First-principles data

rhombohedral molybdenum disulfide, platinum interstitial defect by HSE06 → shortest Pt–S bond length, q = 0 2.16 Å
hexagonal cadmium sulfide, platinum dopant on a cadmium site by HSE06 → shortest Pt–S bond length, q = +1 2.37 Å, Pt displacement from the ideal lattice site, charge state +1 0.02 Å, shortest Pt–S bond length, q = 0 2.38 Å, Pt displacement from the ideal lattice site, charge state 0 0.31 Å, shortest Pt–S bond length, q = -1 2.29 Å, Pt displacement from the ideal lattice site, charge state -1 0.85 Å
cubic ordered ZnSe0.25S0.75 (No. 215), platinum interstitial defect, chemically ordered alloy by HSE06 → shortest Pt–S bond length, q = +2 2.44 Å, shortest Pt–S bond length, q = +1 2.23 Å, shortest Pt–S bond length, q = 0 2.28 Å